Calculated properties

1. amorphous 5:1:6 indium-gallium-zinc oxide, Zn atom (bonded to 4 O at 1.91 to 1.99 Å) (the lower in coupling of 2 such), melt-quench model no. 2, without defects: LAK on r²SCAN geometries (remark: such values missed their lab check; a learned potential made the glass) C_Q (e²qQ/h) of ⁶⁷Zn -14.8 MHz
2. SiF3CH3* decomposition to CH3* + SiF3* on an Si-terminated MnP-type RhSi(011) slab with axes labelled so that b < a < c: RPBE//rev-vdW-DF2 ETS relative to the gas-phase reactant 1.98 eV
3. amorphous 2:2:1 indium-gallium-zinc oxide, Zn atom (bonded to 4 O at 1.91 to 2.09 Å), melt-quench model no. 6, without defects: r²SCAN with semicore states (remark: such values missed their lab check; a learned potential made the glass; the sign means little, as η is near 1) C_Q (e²qQ/h) of ⁶⁷Zn 20.7 MHz
4. Si-C bond-breaking step in the aqueous etch of Si(OSiH3)3-CH3 (cluster model of an organosilicate low-k dielectric) by water aided by ethylenediamine, 3 added explicit waters, c(etchant) = 1 mol/L, along the associative path: PBE0-D3(BJ)/SMD//B3LYP-D4 (remark: this method missed its lab check; the change with temperature is unreliable) log10(k_Eyring/s⁻¹) per bond at 80 °C with 1 mol/L etchant -11.5